1. Ag5Al7 (Pm, monoclinic), Ag-site Au (site 1 of 4), 1 out of 10: PBEsol (remark: doubtful) density of states within about 0.4 eV of the Fermi level 0.271 states/eV per atom